First-principles data

Crystal  Space group  System  Method  Remark  Calculated bandgap [eV]  observed
Mg5Cu  -  (10-10) film, about 9 Å thick ({11-20} on the underlying hexagonal axes)  HSE06  -  0.0  -
monoclinic AgGaS3Zn(0 1 0) slab  Cm, no. 8  slab thickness = 5.7 Å  HISS  -  3.3  -
Heusler MgNi2In  Fm-3m  -  r²SCAN  -  0.0  -
monoclinic IS2SbSr(0 1 0) slab  P21/m, no. 11  slab thickness = 15.7 Å  HISS  -  2.8  -
monoclinic CoNi2Pt3  C2/m, no. 12  -  HSE06  -  0.0  -
monoclinic BiO3Sc(0 1 0) slab  P21/c, no. 14  slab thickness = 11.1 Å  PBEsol  -  2.1  -
tetragonal N2ScY  I41/amd, no. 141  -  LDA  -  0.0  -
monoclinic Ir5Mo  C2/m, no. 12  -  HSE06  -  0.0  -
hexagonal S4Ta3(0001) slab  P63/m, no. 176  slab thickness = 8.3 Å  HSE06  -  0.0  -
monoclinic As4LaSc3Te4  Pm, no. 6  -  PBEsol  doubtful: the gap is so narrow that the bands may be crossed or inverted  0.0  -
TiMoReS6  Cm  -  HSE06+D3(BJ)  -  0.0  -
monoclinic RhSnTe  P21/c, no. 14  -  r2SCAN+rVV10  -  0.2  -
cubic PoSr  Fm-3m, no. 225  -  PBEsol+D3  -  1.7  -
Al4PAs3  P3m1  (11-20) surface, 7.9 Å film  HISS  -  2.7  -
rhombohedral BaInRh2(10-10) slab  R-3m, no. 166  slab thickness = 8.0 Å  r2SCAN+SOC  -  0.0  -
Sc4Ir3Ag  R-3m  (11-20) surface, 11.4 Å film  HSE06  -  0.0  -
Cd3HgS3Se  Cm  (010) surface, 8.4 Å film  r2SCAN+D4  -  1.9  -
trigonal N4Nb2WZr(11-20) slab  P3m1, no. 156  slab thickness = 4.5 Å  optPBE-vdW  -  0.0  -
hexagonal CsVCl3  P63/mmc  (10-10) surface, 12.4 Å film  HSE06  not the ground state  3.3  -
cubic ordered Cr3Sn0.75Si0.25  Fm-3, no. 202  -  HISS  -  0.0  -
hexagonal Mg4Zn3  P63/m, no. 176  -  r2SCAN+D3(BJ)-ATM  -  0.0  -
rhombohedral BaTiO3  R3m  -  mBJ  -  3.5  BaTiO3 (tetragonal, P4mm): band gap = 3.3 eV
tetragonal Hf5N4(1 0 0) slab  I4/m, no. 87  slab thickness = 10.6 Å  HSEsol  -  0.0  -
monoclinic Ni2Zr5(0 0 1) slab  C2/c, no. 15  slab thickness = 9.3 Å  HSE06  -  0.0  -